According to PET-OMat-S (machine-learned potential), rhombohedral C1 Cd1 N2 [R-3m] (-0.75% uniaxial strain along [1-100]) has an average lattice thermal conductivity at 300 K of 4.454 W m⁻¹ K⁻¹, a κL (⊥ c, 300 K) of 3.855 W m⁻¹ K⁻¹, a κph ∥ c at 300 K of 5.654 W m⁻¹ K⁻¹ and a κl,avg (300 K, no isotope scattering) of 4.478 W m⁻¹ K⁻¹.
According to HSE06, rhombohedral Ag4 Eu1 Sb2 [R-3m] has a formation enthalpy of -0.40 eV atom⁻¹.
At the SevenNet-0+D3(BJ) (machine-learned potential) level, tetragonal K2 Sn1 Sr1 Te4 [I-42m] (+0.75% uniaxial strain along [100]) shows a strain energy Es of 0.149 meV atom⁻¹ and an applied uniaxial stress (σ > 0 for tension) of 0.189 GPa.
According to MS2, tetragonal Hf5 Mg1 [P4/mmm] has a formation enthalpy of 0.06 eV atom⁻¹.
According to vdW-DF-cx, Ti3Ru2Ga [P4/mmm] has an electronic DOS in a window of about ±0.2 eV centered on the Fermi energy of 0.635 states/eV per atom.
At the LDA level, orthorhombic As5 Ga5 In1 P1 [Pmm2] shows a formation enthalpy of -0.31 eV atom⁻¹.
According to r2SCAN, rhombohedral Br6 Sr1 Th1 [R-3] (-1% biaxial strain in the (0001) plane) (remark: without LO-TO splitting) has a maximum zone-center phonon frequency (no LO-TO splitting) of 187 cm^-1.
At the optB86b-vdW level, orthorhombic Ca1 Ga2 Zn2 [Fmmm] shows an electronic DOS in a window of about ±0.4 eV centered on the Fermi energy of 0.346 states/eV per atom.
According to OFR2, monoclinic Ga2 In1 Mg2 Ru1 [C2/m] (remark: doubtful: the cell and its end members may not have kept one structure) has an alloy formation enthalpy from the R-3m parent compounds Mg₂RuGa₃ and Mg₂RuIn₃ of 20.46 meV atom⁻¹.
According to HSE06, tetragonal Al1 Pb1 Re1 [P4/nmm] has a theoretical band gap Eg of 0.00 eV.
At the PBEsol level, CsNaK2I4 [P2/m] shows a CBM effective mass of 0.33 m_0.
According to PBEsol, trigonal C1 Mo1 N5 Nb5 [P3m1] has an average volume per atom of 10.6 Å3/atom.